compound & space group & functional & result & experimental value \\
\hline
YTeBr & Pmmn & r2SCAN+rVV10 & density 4.74 g/cm³; energy above competing phases 17 meV/atom; cohesive energy 4.64 eV/atom & - \\
Ag$_{4}$Ga$_{4}$Sr$_{3}$ & No. 71 & r2SCAN meta-GGA & density 6.26 g/cm³; energy above competing phases 124 meV/atom; cohesive energy 2.86 eV/atom; states at Fermi level 0.74 per eV per atom & - \\
CoSiW & No. 62 & r2SCAN meta-GGA & density 12.13 g/cm³; energy above competing phases 85 meV/atom; cohesive energy 6.09 eV/atom; states at Fermi level 0.47 per eV per atom & - \\
B$_{4}$Cr$_{3}$ & No. 71 & r2SCAN meta-GGA & density 5.77 g/cm³; energy above competing phases 11 meV/atom; cohesive energy 5.41 eV/atom; states at Fermi level 0.44 per eV per atom & density 5.76 g/cm³ (orthorhombic) \\